Within r2SCAN+rVV10, the (141) face of CrAlSb2 (space group Imm2) is found to have an E_surf of 0.8 J/m^2.
Within r2SCAN, the (10-14) surface of α-NaAlO2 (space group R-3m) is found to have an E_surf of 0.9 J/m^2.
Within r2SCAN, the (131) face of Hf3TiN2 (space group Amm2) is found to have an E_surf of 2.4 J/m^2.
Within r2SCAN, the (511) face of HfAl2 (space group Cmmm) is found to have an E_surf of 1.9 J/m^2.
The (20-1) face of Cu2In2Se3S (space group C2) was studied in r2SCAN, where its E_surf equals 0.5 J/m^2.
The (111) face of c-In2O3 was studied in r2SCAN, where its E_surf equals 1.0 J/m^2.
Within r2SCAN, the (010) face of TlLu7Ge4O20 (space group Pc) is found to have an E_surf of 1.3 J/m^2.
Within r2SCAN, the (101) face of RhAs (space group Pnma) is found to have an E_surf of 0.9 J/m^2.
Within r2SCAN, the (103) face of ZrVZn4 (space group P4/mmm) is found to have an E_surf of 1.5 J/m^2.
The (100) surface of Ti2GeN4 (space group Fd-3m) was studied in r2SCAN, where its E_surf equals 1.7 J/m^2.
Within r2SCAN, the (110) face of Sr2Sc5O9 (space group C2/m) is found to have an E_surf of 1.3 J/m^2.
Within r2SCAN, the (001) surface of NaLa7Ta7IO32 (space group P1) is found to have an E_surf of 1.1 J/m^2.
The (110) face of ZnAl2GeAs4 (space group P-42m) was studied in r2SCAN, where its E_surf equals 0.8 J/m^2.
The (120) face of CdZn3O4 (space group Pmn2_1) was studied in r2SCAN+rVV10, where its E_surf equals 1.2 J/m^2.
When Na (Im-3m) is measured, the mean surface energy is 0.28 J/m². Within r2SCAN+rVV10, the (100) face of fcc Na is found to have an E_surf of 0.3 J/m^2.
Within r2SCAN, the (001) face of BeSiAs2 (space group P2_1) is found to have an E_surf of 0.8 J/m^2.
Within r2SCAN, the (20-23) surface of CaSe (space group P63/mmc) is found to have an E_surf of 0.7 J/m^2.
The (001) face of Ba10Au3I17 (space group P2_1/m) (alternative slab cut) was studied in r2SCAN+rVV10, where its E_surf equals 0.4 J/m^2.
The (01-18) face of Ni2Ga3Sb (space group R3m) (spin polarization neglected) was studied in r2SCAN, where its E_surf equals 1.0 J/m^2.
Within r2SCAN, the (11-21) surface of Y6MoSb2 (space group P-62m) is found to have an E_surf of 1.1 J/m^2.
The (001) face of Mn3H13P7O17 (space group P1) was studied in r2SCAN+U+rVV10, where its E_surf equals 0.1 J/m^2.
The (114) face of TiAl2 (space group I4_1/amd) was studied in r2SCAN, where its E_surf equals 1.8 J/m^2.
Within r2SCAN, the (100) surface of Ga4As2O9 (space group Cccm) is found to have an E_surf of 0.8 J/m^2.
The (101) face of CsPd2Rh2O8 (space group C2/m) was studied in r2SCAN, where its E_surf equals 0.8 J/m^2.